Computed values

Compound & Theory & Remark & 0 K thermochemical limit for the reaction [eV] \\
\hline
gas-phase dissociative ionization e⁻ + GeH3(vinyl) → GeH3 + C2H3⁺ + 2 e⁻ & r²SCAN-D4//ωB97X-D3(BJ) & not checked against measurements & 12.12 \\